Calculated properties

1. lithium indium telluride [P3m1]: DFT (PBEsol) unit-cell parameter a 4.504 angstrom, c-axis length 7.275 angstrom
2. ordered Sn0.2Ge0.8Se0.4Te0.6 [Cm], (010) facet, 8.2 Å thin film: HSE06@PBE calculated bandgap energy 1.00 eV
3. Mg2SSe [P-4m2], Br substituting for Se, 1 in 8: DFT (r2SCAN) calculated largest gap near EF 3.266 eV, calculated E_LUMO − E_HOMO 0.000 eV
4. sodium bismuth fluoride [R-3m], Zn atom occupying a Bi lattice site, 1-in-4 replacement: PET-OMat-S+D3(BJ) (machine-learned potential) substitutional energy 2.40 eV
5. ZrSeS2 [Pm], free-standing 2D crystal, number of layers: 2: DFT (LDA) cleavage energy Ecl 0.22 J/m²
6. WCr2P3 [P-6m2], (11-20) surface, 7.8 Å film: DFT (r2SCAN) (remark: doubtful) average DOS within approximately ±0.2 eV of the Fermi level 1.001 states/eV per atom
7. ordered Mg0.5Cd0.5In0.5Ga1.5O4 [R3m]: DFT (PBEsol) electron band mass 0.22 m_e
8. cadmium manganese telluride CdMnTe2 [P-3m1], (10-10) facet, 3.7 Å thin film: DFT (PBEsol) (remark: not the ground state) average DOS within approximately ±0.2 eV of the Fermi level 0.384 states/eV per atom, spin polarization P close to the Fermi level 24.58 %, maximum atom-resolved spin moment 4.316 Bohr magnetons
9. Ga2AlPAs2 [Imm2], neutral missing P atom, periodic cell with 30 atoms: PW91 calculated largest gap near EF 0.295 eV, calculated E_LUMO − E_HOMO 0.000 eV
10. lithium lanthanum vanadium oxide LiLaVO4 [P4/nmm], (100) facet, 5.7 Å thin film: DFT (r2SCAN) net spin moment 0.14 μB per atom
11. Ru-Ni compound RuNi [R-3m], (10-10) facet, 4.5 Å thin film: DFT (PBE) avg. NN distance rNN 2.466 angstrom, slab thickness between the outermost nuclei 3.500 angstrom, shortest interatomic distance 2.394 angstrom
12. Cu-Zn compound Cu3Zn [Pmmm]: MACE-MPA-0 (machine-learned potential) formation enthalpy -0.05 eV/atom [observed: Cu3Zn (phase not stated): formation enthalpy = -30.1 kJ/mol (298 K)]